{"compound": "Al4Ga3Sb7", "space_group": "No. 44", "method": "r2SCAN meta-GGA", "G-modulus [GPa]": 34, "elastic modulus (E) [GPa]": 84}
{"compound": "GaTaNa10P6", "space_group": "No. 14", "method": "r2SCAN meta-GGA", "E_form [eV per atom]": -0.61}